DFT results

ordered In0.5Al0.5BN2 (Pm), +3% biaxial strain in the (010) plane, other dimensions held by DFT (r2SCAN) -> electron effective mass 0.30 m_e